Simulation summary

* Cd₃Ni₂Tb₂ (#65): r2SCAN E_f -0.36 eV/atom
* GaTl₅S₄ (#2): optB86b-vdW E_f -0.46 eV/atom
* SnSrCs₃Cl₇ (#107): r²SCAN+rVV10 volume per atom 36.3 Å³ per atom
* La3CuSnS7 (P63): r2SCAN net magnetization 0.00 Bohr magnetons per atom
* Pt2AuGa (P4/nmm), (001) surface: r2SCAN surface energy 1.10 J/m2
* BaK₂Te₂(100) (#12): r²SCAN+rVV10 surface energy 0.27 J/m2
* BaLiHTe(11-20) (#156): r²SCAN+rVV10 surface energy 0.66 J/m2
* Cu₂KSe₂(101) (#139): PBE work function 4.90 eV
* Cu2MgGeO4 (C2/c): r2SCAN E_f -1.65 eV/atom
* SnCu₂(0001) (#194), another cut: r²SCAN+rVV10 (remark: perhaps lowered by a distortion) surface energy 0.35 J/m2
* PbRh₆Ge₃Sb (#187): r2SCAN ρ 10.83 g/cm³, E_coh 4.95 eV/atom, electronic DOS g(E_F) 0.578 per eV per atom
* ThPbF₆ (#187): r²SCAN+rVV10 net magnetization 0.00 Bohr magnetons per atom
* wurtzite aluminum antimonide: r2SCAN ρ 4.19 g/cm³, energy above the convex hull of competing phases 8 meV atom⁻¹, E_coh 3.33 eV/atom; vs experimental value: AlSb (F-43m): density 4.26 g/cm³ (300 K); AlSb (zincblende, F-43m): cohesive energy 694 kJ/mol (298 K, atomization enthalpy from thermochemical data)
* ZrTeSe₄ (#36): optB86b-vdW ρ 5.33 g/cm³, energy above the convex hull of competing phases 22 meV atom⁻¹
* delta-InNi(221), no spin: r²SCAN+rVV10 surface energy 1.49 J/m2
* BaTl₂F₄ (#139): a fit to the RPA's screening (on r²SCAN's bands) screening wave vector 1.25 Å⁻¹